Computed values

## Al2 Co1 Cu1 (P4/mmm), in the unit cell of RuCuAl2
BEEF-vdW results
net moment: 0.2 μB/atom

## Co3 W1 (P-6m2)
GGA-PBEsol results
net moment: 0.9 μB/atom